Q: What does r2SCAN give for TlZrTe₂ [P6₃/mmc]?
A: The magnetic moment per atom is 0.0 Bohr magnetons per atom.

Task: estimate the r2SCAN+rVV10 result for NaAuTe₂ [P4/mbm].
Answer: magnetic moment per atom 0.0 Bohr magnetons per atom

Q: What does r2SCAN+rVV10 give for Hg₃AsO₄ [P2₁/c]?
A: The magnetic moment per atom is 0.0 Bohr magnetons per atom.

Task: estimate the r2SCAN+U result for MnO₂ [Pa-3].
Answer: magnetic moment per atom 0.0 Bohr magnetons per atom

Task: estimate the r2SCAN+U result for CuCo₃O₆ [R32].
Answer: magnetic moment per atom 0.0 Bohr magnetons per atom

Task: estimate the HSE06 result for B1 SrTe.
Answer: magnetic moment per atom 0.0 Bohr magnetons per atom

Q: What does r2SCAN give for BaZn(CO₃)₂ [R-3m]?
A: The magnetic moment per atom is 0.0 Bohr magnetons per atom.

Task: estimate the PBE result for Ti₃NbAl₂ [P-3m1].
Answer: magnetic moment per atom 0.0 Bohr magnetons per atom

Q: What does HSE06 give for ThGeO4 [I41/a]?
A: The magnetic moment per atom is 0.0 Bohr magnetons per atom.

Task: estimate the r2SCAN result for MgCu₃H [Pm-3m].
Answer: magnetic moment per atom 0.0 Bohr magnetons per atom

Q: What does r2SCAN give for CaCu₂F₈ [I422]?
A: The magnetic moment per atom is 0.0 Bohr magnetons per atom.

Task: estimate the r2SCAN result for ZnPdTeO₆ [P312].
Answer: magnetic moment per atom 0.0 Bohr magnetons per atom

Task: estimate the HSE06 result for ordered K₀.₅Na₁.₅O [I-42d].
Answer: magnetic moment per atom 0.0 Bohr magnetons per atom

Q: What does r2SCAN+rVV10 give for Mn₂TeO₆ [P-31c]?
A: The magnetic moment per atom is 0.0 Bohr magnetons per atom.

Q: What does r2SCAN+rVV10 give for CsMnBi [P4/nmm]?
A: The magnetic moment per atom is 0.0 Bohr magnetons per atom.

Q: What does r2SCAN+rVV10 give for NaGdCl₄ [P-1] (remark: the magnetic order is undecided)?
A: The magnetic moment per atom is 0.0 Bohr magnetons per atom.